Computed values

Q: What does r²SCAN+rVV10 give for a vacuum-separated ZrO2 (111) slab containing 2 cation planes and constructed from the non-centrosymmetric orthorhombic structure (space group Pca2_1) (polar axis c, with 1 × (F⁻ added on the positive face and O replaced by F on the negative face) per 46 Å² cell) (remark: not checked against measurements)?
A: The tensile surface stress along the 7.17 Å in-plane lattice vector (compression negative) is 3.36 N/m, the surface stress ⊥ 7.17 Å cell edge (+ tensile, − compressive) is 2.79 N/m and the unsigned shear surface stress along the cell's 7.17 Å side is 0.07 N/m.